DFT (PBEsol) gives Sr<sub>2</sub>Cu<sub>2</sub>O<sub>5</sub> in Pmma a formation energy per atom of -1.61 eV atom⁻¹.

r²SCANh gives SnMoSiO<sub>7</sub> in P1 a formation energy per atom of -2.20 eV atom⁻¹.